Simulation summary

[r2SCAN on HSE06 geometries] HfO2 (Pca21), Si on Hf's site next to Si on Hf's site, charge +1, spin 1/2, about C1 symmetry, nucleus: Si with 4 O at 1.64 to 1.67 Å, part of the defect, 2.84 Å from the atom with the most spin (remark: a lower, rearranged state exists; the electron may be partly the host's own; the isotropic part lacks core polarization): isotropic ²⁹Si hyperfine coupling a = 3.95 MHz, axial ²⁹Si hyperfine coupling b (A∥ = a + 2b) = -0.31 MHz
[r²SCAN] wurtzite ZnO (P63mc), P on O's site, net spin 0 μB at charge +1 and 1 μB at charge 0 (remark: one charge is never the lowest (negative U); the spin is unsure; a lower electronic state was found; such values missed their lab check): relaxation energy (charge +1, from the geometry of charge 0) = 0.47 eV